Computed values

SiO2 on (111) silicon (model 2), Si dangling bond (backed by three Si, a centre of the Pb family) (charge 0; spin moment 1 μB; 1.1 Å into the Si from the interface; nearest its centre are Si at 0.0 Å, Si at 2.3 Å and Si at 2.3 Å) in a stack | PBEsol on HSE06 geometries (remark: atoms' shifts narrowly missed their lab check; one small model of the interface) | defect-induced initial-state Si 2p CLS of a single atom at 3.9 Å from the centre of the defect: 0.00 eV | defect-induced initial-state O 1s CLS of a single atom at 4.1 Å from the centre of the defect: 0.01 eV